{"compound": "a rearranged form of amorphous InGaZnO4 with OH, after adsorbing 6.9 HCl per nm²", "system": "1.16 nm² cell", "method": "r²SCAN+rVV10", "remark": "a rebuilt layer, which a real surface needn't reach; from a provisional projection; one patch of a glass that a learned potential made", "mean Cl-Zn ICOHP (added Cl bonded to 1 Zn, with at least one of those over 0.6 Å above it) [eV]": -1.96, "mean Cl-Zn bond order ICOBI (added Cl bonded to 1 Zn, with at least one of those over 0.6 Å above it)": 0.29}